Calculations on monoclinic In₂Au₅Co [Pm, monoclinic] with PBEsol+DMFT yield a largest lasting moment of a d shell in the paramagnet of 1.214 μB, a largest instantaneous moment of a d shell of 1.698 μB and a mass enhancement of the quasiparticles of 2.938.